When an O atom (bonded to 2 In and 1 Ga; 3.35 Å from the defect) at an O vacancy (charge 0; the missing O was bonded to 3 In; nearest metals In at 1.9 Å, In at 2.1 Å, In at 2.4 Å, Ga at 3.3 Å and Ga at 3.6 Å) in amorphous InGaZnO4 of low density (4.75 g/cm³) is calculated with r²SCAN (remark: such values missed their lab check; a learned potential made the glass), the quadrupole coupling C_Q of ¹⁷O is 5.18 MHz and the field-gradient asymmetry η is 0.36.